First-principles data

Cd<sub>3</sub>ZnTe<sub>3</sub>S [Pmm2, no. 25] was studied in r2SCAN, where its theoretical E<sub>g</sub> (direct) equals 0.878 eV.